We ran PET-OMat-S (machine-learned potential) on Ti7Mo [P4/mmm] (remark: doubtful: the cell is unstable against strain in DFT) and found that its elastic stiffness c11 is 145.9 GPa, its elastic stiffness c12 is 78.49 GPa, its elastic stiffness c13 is 101.5 GPa, its elastic stiffness c33 is 118.1 GPa and its elastic stiffness c44 is -1.40 GPa.

We ran PBEsol on GePb2C2Sn [I-4m2] (remark: doubtful: the cell is unstable against strain in DFT) and found that its elastic stiffness c11 is 111.5 GPa, its elastic stiffness c12 is 36.22 GPa, its elastic stiffness c13 is 62.51 GPa, its elastic stiffness c33 is 67.42 GPa and its elastic stiffness c44 is -66.11 GPa.

We ran SevenNet-l3i5 (machine-learned potential) on CuInSb [P3m1] and found that its elastic stiffness c11 is 44.83 GPa, its elastic stiffness c12 is 31.85 GPa, its elastic stiffness c13 is 34.86 GPa, its elastic stiffness c33 is 62.29 GPa and its elastic stiffness c44 is -5.92 GPa.

When Mg4SnC2Sb [P-6m2] is calculated with PET-OMAD-S (machine-learned potential), the elastic stiffness c11 is 72.34 GPa, the elastic stiffness c12 is 75.81 GPa, the elastic stiffness c13 is 21.04 GPa, the elastic stiffness c33 is 108.3 GPa and the elastic stiffness c44 is 6.18 GPa.